Computed values

PbBr2 in Cmce, #64, (001) plane strained biaxially by +0.5% / rev-vdW-DF2 / longest Br–neighbour distance in the first coordination sphere 3.062 Å